substitutional N at the O site in a-InGaZnO with In:Ga:Zn = 2:1:1, at an O site originally bonded to Ga at 1.84 Å, Zn at 1.86 Å, In at 2.14 Å | HISS (remark: a learned potential made the glass; not checked against measurements, and a related check on crystals missed; a single hole may be bound too weakly; one site in one model) | (-/0) CTL below the CBM 1.06 eV | (-/0) CTL above the VBM 2.30 eV